{"formula": "Mg2AlGa3S4Se4", "sg": "P1", "xc": "HSE", "ΔE_mix vs. P1 MgGa2S2Se2 and P1 MgAl2S2Se2 [meV/atom]": 0.350}